optB88-vdW on rev-vdW-DF2 geometries predicts that an ordered monolayer of the amine C6H7N (R-NH2 → RNH2*, R = phenyl) on bare Co(0001) (4.76 molecules per nm², 2 per cell) (remark: not checked against measurements; uncertain by about 0.2 μB) has a coating-induced spin moment change of the ferromagnetic slab of -0.2 μB per molecule.